[DFT (r2SCAN)] Y2PdAg (P4/mmm), (110) surface, 14.9 Å film (remark: doubtful): average DOS within approximately ±0.2 eV of the Fermi level = 0.651 states/eV per atom
[PET-OMAD-S (machine-learned potential)] Ag3Cu4 (Cm, no. 8): frequency of the lowest Γ-point optical mode (negative values denote imaginary frequencies) = 81.63 1/cm
[DFT (r2SCAN)] BaMg5Au2 (Immm, no. 71): heat of formation = -0.47 eV/atom
[hybrid DFT (HSE06)] ScBiO4 (Cmmm), Y substituting for Sc, 1 in 4: ΔE_sub = 0.14 eV
[hybrid DFT (HSE06)] MgRhNiIn (F-43m), (110) surface, 8.8 Å film: average DOS within approximately ±0.2 eV of the Fermi level = 0.393 states/eV per atom
[DFT (r2SCAN)] PbCd3Se3Te (Pmm2, no. 25): a-axis lattice constant = 4.477 Å, unit cell dimension b = 9.150 Å, c = 6.444 Å
[hybrid DFT (HSE06)] Ba2Cu3Se2O2 (I4/mmm, no. 139), (100)-oriented surface, 4.0 Å thick film (remark: doubtful: it includes the strain energy of another functional's geometry): surface energy γ = 0.60 J m⁻²
[DFT (r2SCAN)] Ba2PdSe (R-3m, no. 166), (11-20)-oriented surface, 6.8 Å thick film: electron affinity (EA) = 2.51 eV
[DFT (LDA)] Pt5Ga3 (Pbam) (remark: doubtful: it includes the strain energy of another functional's geometry): heat of formation = -0.57 eV/atom
[DFT (r2SCAN)] Zr4PtGa (I422, no. 97): cell volume per atom = 20.3 Å3/atom
[hybrid DFT (HSE06)] Ta2Mo3 (P4/mmm), (110) surface, 4.5 Å film (remark: doubtful: it includes the strain energy of another functional's geometry): surface energy γ = 3.13 J m⁻²
[hybrid DFT (HSE06)] RhCu4Ag4 (I4/mmm, no. 139): average DOS within approximately ±0.4 eV of the Fermi level = 0.282 states/eV per atom, E_mix (ref. RhCu8 and RhAg8, both I4/mmm) = 81.10 meV/atom
[PET-OMAD-S (machine-learned potential)] ZrPdAg (I4mm, no. 107), (110)-oriented surface, 4.9 Å thick film: surface energy γ = 1.44 J m⁻²
[hybrid DFT (HSE06)] Nb3N (Pnma, no. 62), (100)-oriented surface, 5.5 Å thick film: average DOS within approximately ±0.2 eV of the Fermi level = 0.291 states/eV per atom
[DFT (PBEsol)] BaSrNi2Zn2Ge4 (C222, no. 21): crystal density = 6.729 g/cm^3, average nearest-neighbour interatomic distance = 2.628 Å, a-axis lattice constant = 5.981 Å, unit cell dimension b = 10.49 Å, c = 6.004 Å, average distance d_avg from Sr to the 16 nearest atoms = 3.321 Å
[MACE-MPA-0 (machine-learned potential)] Co4PtNi3 (R3m): cell volume per atom = 11.8 Å3/atom